Simulation summary

Sc2Ti4N3S3 (space group #15) / r²SCAN / atomic volume: 12.8 Å³ per atom
BaAgMnCl6 (space group P-31c) / r2SCAN+U+rVV10 / atomic volume: 25.7 Å³ per atom
Cu17Mg7O24 (space group Pmm2) / r²SCAN / atomic volume: 10.0 Å³ per atom
SrTeSe2 (space group #1) / r2SCAN+rVV10 / atomic volume: 29.6 Å³ per atom
Ba2Pt2Au (space group #71) / r²SCAN / atomic volume: 26.2 Å³ per atom
Nb3FeN (space group #63) / r²SCAN / atomic volume: 14.0 Å³ per atom
HfVSe4 (space group #10) / r2SCAN+rVV10 / atomic volume: 23.5 Å³ per atom
Sr2Cu2O5 (space group #46) / r²SCAN / atomic volume: 13.0 Å³ per atom
In6IrCl10 (space group P-1) / r2SCAN+rVV10 / atomic volume: 27.6 Å³ per atom
MnP4O12 (space group P21) / r2SCAN+U / atomic volume: 13.9 Å³ per atom
La6Ge2SiTe3 (space group #12) / r2SCAN+rVV10 / atomic volume: 32.5 Å³ per atom
CsPuBr2Cl6 (space group #2) / r2SCAN+U / atomic volume: 35.9 Å³ per atom
Zr2Ag3Au2 (space group #65) / r²SCAN / atomic volume: 18.6 Å³ per atom
CaLa2Ga2 (space group #127) / r²SCAN / atomic volume: 29.8 Å³ per atom
Mn4Ge2CN (space group #164) / r²SCAN / atomic volume: 12.1 Å³ per atom
Li2Fe3SbO8 (space group #186) / r2SCAN+U / atomic volume: 10.5 Å³ per atom
Nb2Cr4Zn3C3 (space group C2/c) / r²SCAN / atomic volume: 11.9 Å³ per atom
Ba2CrNbO6 (space group #225) / r2SCAN+U / atomic volume: 13.1 Å³ per atom
Rb4NaPa3Te8 (space group #166) / r2SCAN+rVV10 / atomic volume: 38.3 Å³ per atom
La4Ir8P7 (space group #11) / r²SCAN / atomic volume: 17.8 Å³ per atom
ordered K0.375Na0.625Cl (space group #166) / r2SCAN+rVV10 / atomic volume: 24.8 Å³ per atom
Ta5Ru6Rh (space group #71) / r²SCAN / atomic volume: 15.4 Å³ per atom
AuScTe2 (space group #38) / r2SCAN+rVV10 / atomic volume: 25.1 Å³ per atom
PbInPuCl6 (space group #163) / r2SCAN+rVV10 / atomic volume: 32.8 Å³ per atom